First-principles data

We ran r2SCAN on an O atom (bonded to 3 In and 1 Ga; 3.89 Å from the defect) at interstitial H (charge -1; as a hydroxyl; nearest metals Zn at 2.6 Å, In at 2.6 Å, In at 2.9 Å, In at 2.9 Å and In at 3.0 Å) in a-In–Ga–Zn–O with cation ratio In:Ga:Zn = 2:1:2 (remark: such values missed their lab check; a learned potential made the glass; it may ionize in a larger cell; metals trap two of the electrons, and in HSE06 such forms are almost never as stable as charge +1) and found that its ¹⁷O quadrupole coupling constant (C_Q) is -3.21 MHz and its electric-field-gradient (EFG) asymmetry η is 0.30. When an Al atom (bonded to 4 O at 1.79 to 2.11 Å and 1 N at 1.84 Å; bonded to the added N; 3.6 Å into the amorphous Al2O3 from the interface) at an O vacancy with added N (charge -1; 5.4 Å into the amorphous Al2O3 from the interface) in a stack of bilayer of a-Al₂O₃ on top of a-InGa₃Zn₂O₈ is calculated with r²SCAN ΔSCF on HSE06 geometries (remark: atoms' shifts narrowly missed their lab check; one small model of the interface; includes a wider rearrangement of the stack; the frozen core made Al's shifts 12% off in test molecules), the Al 2p binding energy shift with respect to the same atom without the defect is -0.50 eV. We ran r2SCAN on a Si dangling bond (backed by two O and one Si) with added CH3 near the interface of SiO2 on Si(110) (1.4 angstroms inside the SiO₂ (amorphous) from interface 1) (remark: one site in one model; the site was built around H, so may be tight; a lower structure may be missing; not checked against measurements) and found that its passivation reaction energy (negative if exothermic) exchanging atoms with graphite and H2 molecules (Fermi level at mid-gap of Si) is -2.10 eV and its CH₄ passivation energy E_pass with 1/2 H₂ evolved (EF = Ev + Eg/2 of Si, exothermic if negative) is -0.86 eV. When vacancy-assisted antimony migration in Ti [#194] (substituting for Ti, as a complex with a vacant Ti site) is calculated with r2SCAN (remark: this method missed its lab check on differences between solutes), the Ea for diffusion, equilibrium cv is 2.79 eV and the activation energy for diffusion with a frozen-in vacancy concentration is 0.46 eV. We ran RPBE-D3(0) on r²SCAN+rVV10 geometries on one Cl atom on free-standing monolayer 1H-WSe₂ with two Se vacancies, one in each face and as close as they can be (at the landing position) and found that its total spin moment Ms is 1 Bohr magnetons. We ran r²SCAN molecular dynamics on the recoil ejection of HCl from the surface of HCl-modified α-quartz SiO₂(0001) (initially bare, siloxane-bridged, 7.0 HCl/nm²) (kick along the outward normal to the group HCl as a whole, which has no covalent bonds to the surface and whose Cl is outermost, 1.44 nm² cell at 0 K, one trajectory after a recoil of 0.1972 eV, the departing fragment being the kicked atoms with any ligands that hung on them, less any that have broken away) (remark: may be off, as the trajectory didn't conserve energy well) and found that its fragment rise at 49.3 fs is 0.50 Å, its fragment rise at 100.3 fs is 1.00 Å, its fragment rise at 157.3 fs is 1.50 Å, its fragment rise at 226.3 fs is 2.01 Å, its fragment rise at 314.8 fs is 2.50 Å and its fragment rise at 403.3 fs is 3.01 Å. We ran HSE06 on the As(Se) defect in MgSe₂Zn [#115] (ordered alloy, chemical potentials referenced to the elemental phases) (remark: not checked against measurements) and found that its formation energy at the VBM for charge state -1 is 3.93 eV. We ran DD-r²SCAN + one-dimensional multiphonon theory with HSE06 coupling on the Al(C) defect in 4H-CSi [#186] (k configuration on the C sublattice, M(q = +5) = 0 μ_B, M(q = +4) = 1 μ_B) (remark: it has rearranged away from the named sites; an unsure charge correction; the repulsion is overstated; such values missed their lab check badly, and real capture can be far faster) and found that its direct multiphonon hole capture cross-section at 300 K, charge state +4 is 2.7e-24 cm². When SiCl₃OC(CH₃)(CHC(CH₃)(O))* → acac* + SiCl₃* over NiSi(010), Ni/Si termination, axes b < a < c (acac: acetylacetonate) is calculated with r²SCAN+rVV10//rev-vdW-DF2 (remark: not checked against measurements; a lower, chelated state may have been missed), the ΔrE for separately adsorbed species is -1.18 eV. When vacancy-assisted sodium migration in Al₃Ru₂ [#139] (substituting for Al, as a complex with a vacant Al site) is calculated with r2SCAN (remark: not checked against measurements), the Eb(solute–vacancy), with Eb > 0 for attraction is 0.33 eV. We ran r²SCAN+rVV10 on Ru(101̄0) + 8.7 F/nm² (adsorbed on the bare surface) (surface area of 0.92 nm² per cell) (remark: its electronic state is in doubt; r2SCAN+rVV10's magnetism here may be an artefact) and found that its number of cleaved back bonds in the supercell is 0. When Ti substituting for Al at the Σ5 (310)[001] symmetric tilt grain boundary in θ-CuAl2 (GB solute coverage = 2.2 atoms nm⁻²) is calculated with LAK + Landauer transport (remark: the same calculation in r2SCAN missed its lab check on pure metals' clean boundaries; may include another fault beside the boundary; may not be converged), the impurity-induced excess boundary resistance (resistance × area) is 0.321 fΩ m², the resistance–area product (RA) is 0.845 fΩ m², the 1 − T̄ (T̄ = mean electron transmission probability) is 43.4 % and the Landauer conductance per unit area is 0.5137 ×10¹⁵ S/m². We ran optB86b-vdW on r²SCAN geometries on Nb migration by the vacancy mechanism in RuAl [Pm-3m] (on Al's site, paired with a vacancy of Al) (remark: not checked against measurements; the vacancy wasn't relaxed in its final electronic state; in the lowest pair an atom of Ru has filled the Al vacancy and left its own site empty) and found that its Eb(solute–vacancy), with Eb > 0 for attraction is -0.06 eV. We ran PBEsol on rescaled r²SCAN geometries (VASP) on Zn on Al's site at the intrinsic stacking fault on (111) in AlN [F-43m] (charge -1, relative to its site in the bulk on the polar fault's lower-energy side) (remark: not checked against measurements; uncertain by about 0.02 eV from the potential step across the fault) and found that its site energy ΔE in a hexagonal (h) stacking environment, 0.3 Å from the centre of the planar defect towards the cation-terminated face is 0.379 eV, its site energy at 2.2 Å from the fault center toward the anion face (hexagonal stacking) is 0.094 eV and its E_site (cubic stacking, 4.7 Å from the fault midplane toward the anion face) is -0.003 eV. We ran ωB97M-V/SMD//B3LYP-D4 with no outer waters on the aqueous conversion of [MoO(C2H4NO2)(OH)2(H2O)] (distorted octahedral, doublet, ligand bound by 1 amine N and 1 carboxyl O) to [MoO(C2H5NO2)(OH)3] (trigonal bipyramidal, doublet, ligand bound by 1 carboxyl O, protonated at amine N) (balanced by liquid water; ligand, in any protonation state: glycinate) (remark: not checked against measurements) and found that its ΔG° at 25 °C is 0.6 kJ mol⁻¹. We ran harmonic transition-state theory on optB88-vdW//rev-vdW-DF2 on the CF₃C(O)CC(CF₃)O elimination step Cu(CF₃C(O)CC(CF₃)O)* ⟶ Cu* + CF₃C(O)CC(CF₃)O* on an η2-CuAl(001) slab with mixed Al/Cu termination (lattice axes b < c < a) (remark: the same calculation in rev-vdW-DF2 missed its lab check on barriers; an earlier saddle may be higher) and found that its log10(k1/s⁻¹), forward step, T = 200 °C is 10.1, its log10(k1/s⁻¹), forward step, T = 300 °C is 10.5, its log10(k1/s⁻¹), forward step, T = 400 °C is 10.8 and its log10 kb (s⁻¹ per site, unit coverages) at 300 °C is 8.6.